Simulation summary

DFT (r2SCAN) run on FeCo2Si2 (C2/m) finished: theoretical density = 7.19 g/cc, energy above the lowest-energy combination of other phases = 53 meV atom⁻¹, E_coh = 5.06 eV/atom, DOS at E_F = 0.17 per eV per atom
DFT (r2SCAN) run on NaInS2 (R-3m) finished: theoretical density = 3.99 g/cc, energy above the lowest-energy combination of other phases = -72 meV atom⁻¹, E_coh = 3.45 eV/atom
DFT (r2SCAN) run on Mn₂YGe₂ (I4/mmm) finished: theoretical density = 6.32 g/cc, E_coh = 4.25 eV/atom, DOS at E_F = 0.55 per eV per atom [experiment: density = 6.63 g/cm³ (ThCr2Si2 type, powder, 293 K, from lattice constants, neutron diffraction)]
DFT (PBE) run on SnHg₂F₆ (C2/m) finished: theoretical density = 5.68 g/cc, energy above the lowest-energy combination of other phases = -49 meV atom⁻¹, E_coh = 3.07 eV/atom